According to GGA-PBEsol, HfFe2Al in Fm-3m (-2% uniaxial strain along [110]) has an electronic density of states near the Fermi level (within about 0.2 eV) of 1.015 states/eV per atom, an average Fermi velocity of 2.101 10⁵ m/s, an electron spin polarization in an energy window around EF of -69.47 %, a highest spin magnetic moment among all atomic sites of 0.501 Bohr magnetons, a strain energy Es of 4.377 meV per atom and a uniaxial tensile stress (negative in compression) of -5.373 GPa.